Simulation summary

Within LC-ωPBE, HgMgTe2 in P3m1 is found to have a calculated smallest direct gap of 5.174 eV and a median energy of the optical transitions of 9.287 eV.
Within HSE06@PBE, trigonal Zn₄S₂SeTe in P3m1 (+2% [0001] uniaxial strain, lateral dimensions fixed) is found to have a calculated smallest direct gap of 0.946 eV.